## Zn₂HgMgSe₄ (I4̄2m), Zn-site Cu (Cu_Zn), 1 out of 8
B3LYP results
calculated widest gap near the Fermi level: 1.310 eV
calculated gap between filled and empty levels: 0.000 eV

## Ag₂RbCs₃P₂ (Pm), neutral antisite Rb on the Ag sublattice (Rb_Ag), 32-atom supercell
PBE0 results
calculated widest gap near the Fermi level: 2.050 eV
calculated gap between filled and empty levels: 2.050 eV

## AlPd₅Sc₂ (Pbam)
TM results
density of states within about 0.4 eV of the Fermi level: 0.532 states/eV per atom

## AuSb2F12 (P-1), neutral F vacancy (site 4 of 6), 30-atom cell
rVV10 results
mean outward shift of the defect site's first shell of neighbours: 0.067 Å
largest shift of a host atom: 0.757 Å

## SnPd₈ (I4/mmm), (110) facet, d_slab = 5.9 Å
TM results
work function: 4.96 eV

## AlNi₁₂Si₃ (P4/mmm)
SevenNet-l3i5 (machine-learned potential) results
shear modulus (Hill average): 77.60 GPa
Young's modulus (Hill average): 206.7 GPa
elastic constant C11: 270.3 GPa
elastic constant C12: 171.2 GPa
elastic constant C13: 172.2 GPa
elastic constant C33: 271.3 GPa

## GaCuNiLa (R3m)
PET-OMat-S (machine-learned potential) results
volume: 19.1 Å³ per atom

## Pd6CuGa5 (P2/m), (001) surface, 6.1 Å film
HSE12s results
calculated band gap: 0.00 eV

## Mg₂BaS₃ (Immm), (010) facet, d_slab = 10.3 Å
WC results
calculated band gap: 2.04 eV

## MoMgN₂ (P6₃/mmc), Mo-site W (W_Mo), 1 out of 8
PET-OMat-S (machine-learned potential) results
substitution energy: -0.05 eV

## Ga₅In₃P₂As₆ (P1), neutral Cu in an interstitial position (Cuᵢ), 32-atom supercell
DFT (PBEsol) results
calculated gap between filled and empty levels: 0.000 eV

## Zn₄Ti₇HfN₄ (P3̄m1), middle dopant pair
r²SCAN+SOC results
remark: doubtful: it includes the strain energy of another functional's geometry
interaction energy of the pair (negative for attraction): -0.029 eV

## ZnRh₂ (I4/mmm)
DFT (r2SCAN) results
density of states within about 0.4 eV of the Fermi level: 1.124 states/eV per atom

## FeNiZn2 (P4mm), neutral Ni-on-Zn antisite (next to 4 Fe and 8 Zn), 32-atom cell
BEEF-vdW results
density of states within about 0.4 eV of the Fermi level: 0.591 states/eV per atom
spin polarisation near the Fermi level: -25.68 %
net spin moment of the cell: 21.27 μB
largest spin moment on one atom: 2.402 μB

## AlCo₂Si₂ (P3̄m1), Co-site As (As_Co), 16.7% As-doped
MS-PBEl results
density of states within about 0.4 eV of the Fermi level: 0.333 states/eV per atom

## BaCrO₄ (barium chromate) (I4₁/amd), Ba-site Cs (Cs_Ba), 1 out of 6
LDA+U results
remark: doubtful
net spin moment of the cell: 0.356 μB
largest spin moment on one atom: 0.038 μB